Calculated properties

[r2SCAN+rVV10] a-HfO₂ with 6.7 F/nm², reaction F* + MoO2Cl2 → MoO2FCl2* (bound by one of its O in the place of that F), 1.19 nm² supercell (remark: this method missed its lab check on barriers; a lower path may exist; includes a rearrangement of the surface; one patch of a glass that a learned potential made; the slab has a lower form): activation barrier from the adsorbed state = 1.15 eV
[optB88-vdW//r2SCAN+rVV10] α-cristobalite SiO₂(101) (Si-H coverage 4.9 nm⁻²), reaction Si-H* + Hf(MeCp)2Me(OMe) → Si-Hf(MeCp)2(OMe)* + CH4 (Hf(MeCp)2Me(OMe) = methoxo(methyl)bis(methylcyclopentadienyl)hafnium), 1.63 nm² supercell (remark: r2SCAN+rVV10 missed its lab check on barriers): activation barrier from the adsorbed state = 1.80 eV, transition-state energy relative to the separated reactants = 0.96 eV
[HSE06-D3(BJ)//r2SCAN+rVV10] amorphous Al2O3 with 7.2 F per nm², reaction Hf(NEtMe)4 → Hf(NEtMe)3* + NEtMe* (Hf(NEtMe)4 = tetrakis(ethylmethylamido)hafnium), 2.22 nm² cell (remark: r2SCAN+rVV10 missed its lab check on barriers; includes a rearrangement of the surface; one patch of a glass that a learned potential made; the slab has a lower form): activation barrier from the adsorbed state = 0.79 eV
[optB88-vdW//r2SCAN+rVV10] bare Cu(111), reaction [C4H2S]H* + RuO4 → [C4H2S]ORuO2(OH)* at a full inhibitor layer of thiophene (bound by thiophene → C4H3S* + ½ H2; 4.7 per nm²), 1.48 nm² cell (remark: not checked against measurements; the adsorbed precursor is ionized, so this holds only at about one per cell): activation barrier from the adsorbed state = 0.69 eV
[r2SCAN+rVV10] (2×1)-O/Mo(110) with 1/2 ML of O at 3-fold sites, reaction [C4H9S]* + MoCl5 → Cl* + [C4H9S]MoCl4 at a full inhibitor layer of butanethiol (bound by BuSH → C4H9S* + ½ H2; 5.0 per nm²), 1.82 nm² supercell (remark: not checked against measurements; an unconfirmed saddle; the adsorbed precursor is ionized, so this holds only at about one per cell): activation barrier from the adsorbed state = 1.28 eV
[rev-vdW-DF2//r2SCAN+rVV10] bare cubic TaN(100), distorted, reaction Ru(EtCp)2 → C14H17Ru* + H* (by C-H scission, with the H going to the surface's N; Ru(EtCp)2 = bis(ethylcyclopentadienyl)ruthenium), 1.54 nm² cell (remark: r2SCAN+rVV10 missed its lab check on barriers; a structure isn't fully relaxed; its electronic state is in doubt; the ideal slab's distortion is peculiar to this cell): activation barrier from the adsorbed state = 1.36 eV, transition-state energy relative to the separated reactants = 0.46 eV
[r2SCAN+rVV10] a-Si₃N₄ with 4.3 NH₂/nm² and 4.3 NH/nm², reaction [C2H4S2]H* + Ru(EtCp)2 → [C2H4S2]Ru(EtCp)* + EtCpH (Ru(EtCp)2 = bis(ethylcyclopentadienyl)ruthenium) at a full inhibitor layer of 1,2-ethanedithiol (bound by ethanedithiol + NH2* → C2H5S2* + NH3; 3.4 per nm²), 1.16 nm² supercell (remark: not checked against measurements; crowded by its periodic images; its edge-sharing tetrahedra may be unusually reactive; one patch of a glass that a learned potential made; the reference layer relaxed to a lower form; the slab has a lower form): activation barrier from the adsorbed state = 1.69 eV
[r2SCAN+rVV10] non-crystalline Ta₂O₅ (OH coverage 4.7 nm⁻²) carrying the Mo(cht)(CO)₂* fragment of Mo(cht)(CO)₃ → Mo(cht)(CO)₂* + CO, reaction Mo(cht)(CO)2* + H2 → MoH(CO)2(cht·H)* (with further changes of bonds), 1.27 nm² supercell (remark: not checked against measurements; a higher saddle may lie on the way; one patch of a glass that a learned potential made; other bonds change too; the slab has a lower form): activation barrier from the adsorbed state = 1.63 eV, transition-state energy relative to the separated reactants = 1.48 eV
[r2SCAN+rVV10] wz-CoO(0001) with 5.7 bridging OH nm⁻², as a model of the native oxide on cobalt, reaction MoCl5 → MoCl4* + Cl* at a full inhibitor layer of 3-hexyne (bound by hexyne + H* → C6H11*; 2.8 per nm²), 1.40 nm² supercell (remark: not checked against measurements; from a constrained structure, not a true saddle; its electronic state is in doubt; the adsorbed precursor is ionized, so this holds only at about one per cell): activation barrier from the adsorbed state = 1.39 eV
[optB88-vdW//r2SCAN+rVV10] Si₀.₅Ge₀.₅(100):OH,H with OH on Si and H on Ge in each dimer, alternating sides along the row, reaction O-H* + MoO2Cl2 → O-MoOCl2(OH)*, 1.22 nm² supercell (remark: r2SCAN+rVV10 missed its lab check on barriers; a lower, reacted state exists; one random arrangement of the alloy): activation barrier from the adsorbed state = 0.87 eV
[rev-vdW-DF2//r2SCAN+rVV10] pristine TiN(100), reaction C2H5O* → C2H4 + O* + H* at a full inhibitor layer of ethanol (bound by EtOH → C2H5O* + ½ H2; 6.7 per nm²), 1.78 nm² supercell (remark: r2SCAN+rVV10 missed its lab check on layers' densities and losses): E_a = 2.12 eV, reaction energy excluding product desorption = 1.67 eV, reaction energy to the separated products = 1.90 eV, energy of desorption of the volatile product = 0.23 eV
[r2SCAN+rVV10] amorphous MoO3 with 4.1 OH per nm² (a model of molybdenum's native oxide), carrying the product of MoOCl4 → MoOCl3* + Cl*, reaction MoOCl3* + H2 → MoHCl3(OH)*, 1.46 nm² supercell (remark: not checked against measurements; one patch of a glass that a learned potential made; the precursor's own reaction is doubtful): activation barrier from the adsorbed state = 2.20 eV, transition-state energy relative to the separated reactants = 2.18 eV, reaction energy from the separated reactants to the adsorbed products = 1.06 eV